HSE06 hybrid DFT gives Na replacing Si in GeSi$_3$ (P$\bar{4}$m2, No. 115) (ordered alloy, Wyckoff position 2g with 2 Si and 2 Ge neighbors at an average distance of 2.38 Å) a distance from the Na atom to its nearest neighbour, Si (charge +1) of 2.68 Å, a displacement of the Na atom from the lattice site (charge +1) of 0.73 Å, a distance from the Na atom to its nearest neighbour, Si (charge 0) of 2.67 Å, a displacement of the Na atom from the lattice site (charge 0) of 0.74 Å, a distance from the Na atom to its nearest neighbour, Si (charge -1) of 2.73 Å and a displacement of the Na atom from the lattice site (charge -1) of 1.03 Å.

HSE06 hybrid DFT gives Na replacing Ge in zinc-blende GeSi a distance from the Na atom to its nearest neighbour, Si (charge -1) of 2.72 Å, a displacement of the Na atom from the lattice site (charge -1) of 1.22 Å, a distance from the Na atom to its nearest neighbour, Si (charge -2) of 2.69 Å and a displacement of the Na atom from the lattice site (charge -2) of 1.18 Å.